Computed values

compound	theory	remark	formation energy of the neutral defect under Mo-rich conditions, with μ_O referenced to O2 gas [eV]	formation energy of the neutral defect under Se-rich conditions, with μ_O referenced to O2 gas [eV]
O on Se's site beside O on Se's site in the same plane in free-standing monolayer 2H-MoSe2	r2SCAN+rVV10	a lower bound, as the guest's own compounds aren't counted; not checked against measurements	-5.07	-3.03